Computed values

When the prereactive complex in the gas-phase abstraction reaction of IrCl(CO)3 with CH3 forming Ir(CO)3 and CH3Cl (spin multiplicity 2) is calculated with ωB97X-D3(BJ), the Ir-Cl distance (bond that the reaction breaks) is 2.35 Å, the Ir-Cl Mayer bond order (bond that the reaction breaks) is 0.73, the C-Cl distance (bond that the reaction forms) is 3.26 Å and the C-Cl Mayer bond order (bond that the reaction forms) is 0.00.